Computed values

With r2SCAN+rVV10, we obtain for Ag2MgSnTe4 in I-4 (elements: metals) a lowest energy change on exchanging the positions of two dissimilar atoms of 0.18 eV.
With r²SCAN, we obtain for Cu1 In2 Mn2 Pd3 in R3m a lowest energy change on exchanging the positions of two dissimilar atoms of 0.01 eV.
Calculations on PrNiGa in Pnma with r²SCAN yield a lowest energy change on exchanging the positions of two dissimilar atoms of 1.11 eV.
With r²SCAN, we obtain for Al3 Sc4 Zn1 in R-3m a lowest energy change on exchanging the positions of two dissimilar atoms of -0.02 eV.